DFT results

With HSE06, we obtain for Ga replacing Al near the interface between an Al2O3 overlayer and Al0.25Ga0.75N(0001) (1.2 Å into the amorphous Al2O3 from interface 2, the N face, (000-1), of Al0.25Ga0.75N against Al2O3, at a site bonded to 1 N + 4 O) (remark: one site in one model; this method missed its lab check) a transition level above valence band of Al0.25Ga0.75N (+1/0) of 0.28 eV, a transition level below conduction band of Al0.25Ga0.75N (+1/0) of 3.43 eV, a transition level above valence band of amorphous Al2O3 (+1/0) of 1.21 eV and a transition level below conduction band of amorphous Al2O3 (+1/0) of 4.22 eV.